Computed values

r2SCAN meta-GGA run on Hf3Al7 in C2/m finished: average Bader volume per Hf atom = 17.2 Å^3, average Bader volume per Al atom = 17.3 Å^3
r2SCAN meta-GGA run on TiVIrAl in F-43m finished: average Bader volume per Ti atom = 9.6 Å^3, average Bader volume per V atom = 12.3 Å^3, average Bader volume per Ir atom = 29.1 Å^3, average Bader volume per Al atom = 7.1 Å^3
r2SCAN+rVV10 run on La2Ni2Te in P-6m2 finished: average Bader volume per La atom = 23.2 Å^3, average Bader volume per Ni atom = 19.0 Å^3, average Bader volume per Te atom = 40.2 Å^3
r2SCAN+U run on BaEr2CoO5 in Pnma finished: average Bader volume per Ba atom = 22.4 Å^3, average Bader volume per Er atom = 12.2 Å^3, average Bader volume per Co atom = 9.6 Å^3, average Bader volume per O atom = 12.9 Å^3
r2SCAN meta-GGA run on BaCa2V2O8 in R-3 finished: average Bader volume per Ba atom = 22.6 Å^3, average Bader volume per Ca atom = 11.9 Å^3, average Bader volume per V atom = 7.3 Å^3, average Bader volume per O atom = 14.5 Å^3
r2SCAN+U run on SrVO3 in I4/mcm finished: average Bader volume per Sr atom = 15.1 Å^3, average Bader volume per V atom = 6.7 Å^3, average Bader volume per O atom = 11.9 Å^3
r2SCAN meta-GGA run on MgGaSn in I4mm finished: average Bader volume per Mg atom = 7.9 Å^3, average Bader volume per Ga atom = 26.4 Å^3, average Bader volume per Sn atom = 30.9 Å^3
r2SCAN meta-GGA run on Nb5Ru6In in P2/m finished: average Bader volume per Nb atom = 13.2 Å^3, average Bader volume per Ru atom = 18.2 Å^3, average Bader volume per In atom = 15.3 Å^3